When NpUCl₆ in R3̄ is calculated with r2SCAN+U, the total magnetic moment per atom is 0.88 μ_B/atom. We ran r²SCAN on GaPtFe₂ in P4/mmm and found that its total magnetic moment per atom is 1.41 μ_B/atom. When ZrCu₃Cs₂F₁₂ in P2₁/m is calculated with r²SCAN, the total magnetic moment per atom is 0.06 μ_B/atom. When Ta₄FeS₈ in P6₃/mmc is calculated with r²SCAN, the total magnetic moment per atom is 0.26 μ_B/atom. When RhCo₄Ta in F4̄3m is calculated with r²SCAN, the total magnetic moment per atom is 1.20 μ_B/atom. We ran r2SCAN+U on Cr₂Li₃Na₃F₁₂ in Ia3̄d and found that its total magnetic moment per atom is 0.30 μ_B/atom. When NpTlRb₂S₄ in P2/m is calculated with r2SCAN+rVV10, the total magnetic moment per atom is 0.00 μ_B/atom. We ran r2SCAN+U on TiMn₂O₆ in P3̄1m and found that its total magnetic moment per atom is 0.00 μ_B/atom.